rhombohedral Bi2Te3 (R-3m), I substituting for Te (3-fold site), 1 in 21
functional: r2SCAN+D3(BJ)
remark: doubtful
substitution energy: -0.01 eV

tetragonal InNi₅P (#123), Ag substituting for Ni (12-fold site), substituted fraction x = 1/20
functional: DFT-PBEsol
substitution energy: 0.78 eV

hexagonal AlRuTi₆C₄ (#187), Si substituting for Al, substituted fraction x = 1/4
functional: optB88-vdW
remark: doubtful: it includes the strain energy of another functional's geometry
substitution energy: -0.27 eV

tetragonal Ni₅TiSi (#123), Co substituting for Ni (12-fold site), substituted fraction x = 1/20
functional: DFT-r2SCAN
substitution energy: 0.23 eV

tetragonal Au₆NiMg (#123), Al substituting for Mg, substituted fraction x = 1/4
functional: PET-OMat-S (machine-learned potential)
substitution energy: 0.69 eV

orthorhombic InTi₃N (#65), S substituting for N, substituted fraction x = 1/6
functional: r2SCAN+SOC
remark: doubtful: it includes the strain energy of another functional's geometry
substitution energy: 1.79 eV

Y7Au2Te2 (Imm2), Ag substituting for Au, 1 in 6
functional: SCAN+rVV10
remark: doubtful: it includes the strain energy of another functional's geometry
substitution energy: 1.80 eV

NbO (Pm-3m), C substituting for O, 1 in 12
functional: SevenNet-l3i5 (machine-learned potential)
substitution energy: 4.22 eV

L12 SnPd₃ (#221), Ru substituting for Sn, substituted fraction x = 1/8
functional: DFT-PBEsol
substitution energy: 3.54 eV

trigonal Sc₉Mg₃O₂ (#164), Cd substituting for Mg (site 2 of 2), substituted fraction x = 1/6
functional: BEEF-vdW
remark: doubtful: it includes the strain energy of another functional's geometry
substitution energy: -0.60 eV

alpha-V₂Zn₃O₈, Te substituting for vanadium, substituted fraction x = 1/4
functional: r2SCAN+rVV10
substitution energy: 6.71 eV

A15 Mo₃Ge, Pt substituting for Mo, substituted fraction x = 1/24
functional: PET-OMat-S (machine-learned potential)
substitution energy: 1.10 eV